{"formula": "orthorhombic TcMoP (2 1 0)", "sg": "Pnma, No. 62", "xc": "learned potential, on a structure that it relaxed and DFT didn't", "N adsorption energy from a machine-learned potential (geometry optimized with that potential, not DFT) [eV]": -1.07}